Simulation summary

PBEsol gives CdZn2In2O6 (R3m) (-1.6% biaxial strain in the (11-20) plane) a c lattice constant of 42.39 Å, a ρ of 6.457 g cm⁻³, a mean nearest-neighbour (NN) spacing of 2.029 Å, a shortest In–neighbor distance in the first coordination shell of 1.997 Å, a maximum first-shell bond length around indium of 2.252 Å and a lattice strain Δd/d$_{0}$ of the (11$\bar{2}$0) planes of 1.897 %.